r²SCAN+rVV10 predicts that monoclinic LiSiS2 (P2/m) has a net magnetization of 0.00 Bohr magnetons per atom.
HSEsol gives monoclinic AuAsO4 (C2/c) a net magnetization of 0.00 Bohr magnetons per atom.
r²SCAN+rVV10 predicts that orthorhombic La3SbN2 (Pmmn) has a net magnetization of 0.00 Bohr magnetons per atom.
DFT-r2SCAN gives rhombohedral Li3BiS3 (R-3) a net magnetization of 0.00 Bohr magnetons per atom.